DFT results

orthorhombic ReMoS4 in Pmma, isolated sheet, N = 2 layers by r²SCAN => density of states within about 0.2 eV of the Fermi level 0.455 states/eV per atom
CoSO in P3m1, sheet, 1 layer by LDA => density of states within about 0.2 eV of the Fermi level 0.998 states/eV per atom